DFT results

* platinum interstitial in hydrogenated silicon nitride glass (SiN:H), 20 at.% hydrogen, defect charge 0, energetically preferred site of each cell, arithmetic mean over cells: DFT-r2SCAN (remark: this method missed its lab check; the glass is a bond-switching model) shortest Pt–X distance (X = any atom) 1.69 Å
* interstitial Pt atom in fluorinated silicate glass (SiOF) containing 7% F, defect charge +2, energetically preferred site of each cell, arithmetic mean over cells: DFT-r2SCAN (remark: this method missed its lab check; the glass is a bond-switching model) shortest Pt–X distance (X = any atom) 2.04 Å
* Si (Fd-3m), Pt substituting for Si at the 90° Shockley partial, Burgers vector 1/6⟨112⟩, line along ⟨110⟩, glide plane (111), core structure: glide set, with the single-period reconstruction, one defect per 15.4 Å of line: DFT-r2SCAN nearest-neighbour distance of Pt in the bulk, charge state 0 2.33 Å, Lowdin charge of Pt, bulk defect in charge state 0 0.39 e, bulk defect relaxation volume (q = 0) -2.2 Å3